Computed values

a-InGaZnO₄, Zn atom (bonded to 4 O; 2.80 Å from the defect) at an O vacancy holding two H (charge +2; as one H on metal and a hydroxyl; the missing O was bonded to 3 In and 1 Zn; nearest metals Zn at 1.7 Å, In at 2.2 Å, In at 2.3 Å, In at 2.5 Å and Zn at 3.0 Å) by HSE06 on r2SCAN geometries (remark: such values missed their lab check; a learned potential made the glass) => ⁶⁷Zn NQCC (C_Q) 23.0 MHz